luzonite-type AlGa$_3$As$_4$, germanium at the arsenic position, chemically ordered alloy by HSE06 (remark: may be too deep; not checked against measurements) -> (0/−) acceptor level above the valence band 0.28 eV, (0/−) acceptor level below the conduction band 1.39 eV
4H-SiC (space group P63mc), As on Si's site next to Cl on C's site, in its lowest form at each charge by r2SCAN (remark: not checked against measurements) -> relaxation volume of the defect with charge 0 17.0 Å³, slope of the defect formation energy versus biaxial strain in the (001) plane (tensile positive) for charge state 0 -430 meV/%, dE_f/dε for uniaxial stress ∥ [100] (ε > 0 in tension, q = 0, min. over orientations) -188 meV/%, rate of change of the formation energy with uniaxial-stress tensile strain along [100], q = 0, highest value over orientations -140 meV/%
Si$_3$Ge (P-4m2) with a substitutional Sb concentration of 3.8×10²⁰/cm³ (1.04% of Si lattice sites), ordered alloy, neutral dopants (periodic supercell), site neighbored by 2 Si and 2 Ge, pristine r2SCAN lattice, site symmetry mm2, spin-orbit coupling excluded by TASK on r²SCAN geometries (remark: the same calculation in HSE06 missed its lab check; another form is close in energy, and other methods may prefer it; the sampled k-points may miss some valleys) -> Fermi energy E$_F$ above the valence-band maximum (VBM) 1.076 eV, optical m* for n-type carriers 0.433 m₀, bare plasma energy 1.10 eV
β-phase Si$_3$N$_4$(0001) at coverages of 6.0 NH$_2$ nm⁻² and 6.0 NH nm⁻², reaction N-H* + B(OEt)3 → N-B(OEt)2* + EtOH (first ligand exchange), 1.50 nm² supercell by transition-state theory on HSE06-D3(BJ)//r²SCAN+rVV10 with a ωB97M-V cluster correction (remark: r2SCAN+rVV10 missed its lab check on barriers) -> log10 surface reaction rate constant (s⁻¹, from the adsorbed state, 100 °C) -4.9, log10 surface reaction rate constant (s⁻¹, from the adsorbed state, 200 °C) -1.3, log10 surface reaction rate constant (s⁻¹, from the adsorbed state, 300 °C) 1.1, log10 surface reaction rate constant (s⁻¹, from the adsorbed state, 400 °C) 2.8